Computed values

trigonal Nb3TeI7 (No. 156) by hybrid DFT (HSE06) → calculated minimum direct band gap 1.17 eV
triclinic ordered CuIn0.5Al0.5Se0.5S1.5 (No. 1) by hybrid DFT (HSE06) → calculated minimum direct band gap 1.88 eV, calculated band gap with SOC 1.88 eV